Computed values

CoCl2/SiH4/H2 thermal ALD of CoSi (dosed in that order) on Co/Si-terminated CoSi(100), doses: 10 Pa for 2 s then 100 Pa for 10 s then 100 Pa for 10 s, with 5 s purges; a mean-field microkinetic model on rev-vdW-DF2 (worse than guessing on published processes) (remark: this model missed its lab check; growth from the precursor alone may be false; some by-products' volatility is assumed; self-limited growth, off the film's composition; growth may be false, as a reactant would probably just condense; the cycles swing, perhaps falsely, and their mean is taken); net Co loading per cycle at T = 100 °C 1.5 atoms/nm²; net Si loading per cycle at T = 100 °C 3.0 atoms/nm²
thermal ALD of CoSi2 on Si-terminated CoSi2(111) using Co(acac)2 followed by SiH3N(CH3)2, doses: 10 Pa for 2 s then 100 Pa for 10 s, with 5 s purges, acac: acetylacetonate; a mean-field microkinetic model on r²SCAN+rVV10//rev-vdW-DF2 (worse than guessing on published processes) (remark: this model missed its lab check; growth from the precursor alone may be false; the model has no sink for the precursor's carbon, so any that stays limits growth; the precursor may be bound too weakly, as this method favours another spin; saturation is unsure, as dense layers rebuild the surface; no growth of CoSi2, with solid C favoured; that may be false, as this functional puts deposition too far uphill); net Co loading per cycle at T = 200 °C 0.00 atoms/nm²; net Si loading per cycle at T = 200 °C 0.00 atoms/nm²
thermal ALD of Co on Co(0001) from CoCl2, then H2, doses: 10 Pa for 2 s then 100 Pa for 10 s, with 5 s purges; a mean-field microkinetic model on rev-vdW-DF2 (worse than guessing on published processes) (remark: this model missed its lab check; growth may be false or begin too cold, as the functionals may put it too far downhill; self-limited growth; growth may be false, as a reactant would probably just condense); net Co loading per cycle at T = 200 °C 0.43 atoms/nm²